Simulation summary

compound & system & functional & remark & nuclear quadrupole coupling constant (NQCC) of gallium-69 [MHz] & local spin population from Voronoi analysis [electrons] \\
\hline
GaN & defect pair of a Ga vacancy and H at an interstitial site, charge +1, spin 3/2, about Cs symmetry, nucleus: Ga with 4 N at 1.93 to 1.95 Å, 1.94 Å from the atom with the most spin, mean of 2 alike & PBEsol on HSE06 geometries & a state with opposed spins is lower; the ground state is unsure & 10.7 & -0.001 \\